First-principles data

formula  symmetry  case  method  remark  result
monoclinic PtNi2Cu3 (010)  Cm, No. 8  3.9 Å film  DFT-r2SCAN  doubtful  specific surface energy 2.00 J/m²
hexagonal V4AuC3  P63/mmc, No. 194  gallium substitutional on gold (Ga_Au), 25% Ga  vdW-DF-C09  -  density of electronic states g(E) within roughly 0.4 eV on either side of the Fermi level 0.531 states/eV per atom
trigonal Ga5Al3Se4S4  P3m1, No. 156  -  OFR2  -  computed maximum gap around the Fermi energy 1.146 eV; computed highest occupied to lowest unoccupied eigenvalue gap 1.146 eV
orthorhombic Hf2Pt3Ni3  Pmmm, No. 47  -  DFT-PBEsol  doubtful: the average over energy may be far from the value at the Fermi level itself, and can even change the other way  density of electronic states g(E) within roughly 0.4 eV on either side of the Fermi level 0.256 states/eV per atom